DFT results

## Nb4Al3 [I4/mmm, tetragonal], +1.5% biaxial strain in the (001) plane
r²SCAN results
perpendicular strain ε_⊥ along the (001) normal: -1.072 %

## NaCaIrH6 [P4/nmm], -0.8% biaxial strain in the (001) plane
HSE06 results
perpendicular strain ε_⊥ along the (001) normal: 0.439 %

## Fe2CrCSn [P4/mmm, tetragonal], -1% biaxial strain in the (001) plane
PBEsol results
perpendicular strain ε_⊥ along the (001) normal: 0.484 %

## Sc3CoAg2 [P4/mmm, tetragonal], +0.75% biaxial strain in the (001) plane
PBEsol results
perpendicular strain ε_⊥ along the (001) normal: -0.879 %

## WRu3CoSi5 [P4mm, tetragonal], -1.2% biaxial strain in the (001) plane
r²SCAN results
perpendicular strain ε_⊥ along the (001) normal: 1.017 %

## FeIr2Zn [P4/mmm, tetragonal], +2% biaxial strain in the (001) plane
PBEsol results
perpendicular strain ε_⊥ along the (001) normal: -2.703 %

## CoGe2 [P42/mnm], +2% biaxial strain in the (001) plane
r²SCAN results
perpendicular strain ε_⊥ along the (001) normal: -2.070 %

## Ir5CuAl4 [P4/mmm, tetragonal], -1.5% biaxial strain in the (001) plane
r²SCAN results
perpendicular strain ε_⊥ along the (001) normal: 1.379 %